compound  symmetry  theory  result
monoclinic Ca2Sc3Sb4  P21/c, No. 14  r²SCAN+rVV10  occupation n_3d per Sc atom 1.9; occupied Sc 3d band center relative to the Fermi level -2.37 eV; occupation n_5s per Sb atom 1.7; occupied Sb 5s band center relative to the Fermi level -9.88 eV; occupation n_5p per Sb atom 4.3; occupied Sb 5p band center relative to the Fermi level -3.07 eV
rhombohedral Sc4RuZnGa2  R-3m, No. 166  DFT-r2SCAN  electric field gradient Vzz at Ru 1.71 ×10²¹ V/m²; asymmetry parameter η of the Ru EFG tensor 0.00; magnitude of the Ru quadrupole coupling constant 19.0 MHz; maximum ruthenium nuclear quadrupole resonance (NQR) frequency 5.70 MHz; electric field gradient Vzz at Zn -1.60 ×10²¹ V/m²; asymmetry parameter η of the Zn EFG tensor 0.00
C26H26Cd2N4O10  P-1  r²SCAN+rVV10  bulk modulus B 13.9 GPa
SiPN3  P21  DFT-r2SCAN  VB1–VB2 splitting 0.11 eV
orthorhombic K2Ag2Au  Immm, No. 71  DFT-r2SCAN  interband imaginary permittivity ε″ at 0.5 eV 14; interband imaginary permittivity ε″ at 0.75 eV 5.2; interband imaginary permittivity ε″ at 1 eV 4.0; interband imaginary permittivity ε″ at 1.25 eV 18; interband imaginary permittivity ε″ at 1.5 eV 20; interband imaginary permittivity ε″ at 2 eV 6.2
cubic Sc3AgO  Pm-3m, No. 221  DFT-r2SCAN  interband imaginary permittivity ε″ at 3 eV 7.4; interband imaginary permittivity ε″ at 5 eV 8.6
Mg5Pd4Zn  P4/mmm  DFT-r2SCAN  ε1 at 633 nm -14; imaginary part of the dielectric constant at a wavelength of 633 nm 11
kyanite-type Al2GeO5  -  DFT-r2SCAN  elastic stiffness C45 -5.2 GPa; elastic stiffness C46 -6.3 GPa; elastic stiffness C56 24.7 GPa
Ta2Co5ZnB2  P4/mbm  DFT-r2SCAN  electric field gradient Vzz at Ta 16.4 ×10²¹ V/m²; asymmetry parameter η of the Ta EFG tensor 0.15; magnitude of the Ta quadrupole coupling constant 1261 MHz; maximum tantalum nuclear quadrupole resonance (NQR) frequency 270 MHz; electric field gradient Vzz at Zn 1.94 ×10²¹ V/m²; asymmetry parameter η of the Zn EFG tensor 0.00
orthorhombic NaY(SeO3)2  Pna21, No. 33  DFT-r2SCAN  mean atoms-in-molecules (AIM) charge on Na 0.90 e; mean atoms-in-molecules (AIM) charge on Y 2.32 e; mean atoms-in-molecules (AIM) charge on Se 2.05 e; mean atoms-in-molecules (AIM) charge on O -1.22 e
monoclinic Y5Sc4Mg  P2/m, No. 10  DFT-r2SCAN  elastic stiffness C44 33.7 GPa; elastic stiffness C55 36.3 GPa; elastic stiffness C66 34.6 GPa; elastic stiffness C15 3.2 GPa; elastic stiffness C25 -5.2 GPa; elastic stiffness C35 -2.2 GPa
tetragonal Mg2NiAuN  P4/mmm, No. 123  DFT-r2SCAN  mean Bader atomic volume of magnesium 5.3 Å³; mean Bader atomic volume of nickel 13.6 Å³; mean Bader atomic volume of gold 30.6 Å³; mean Bader atomic volume of nitrogen 13.8 Å³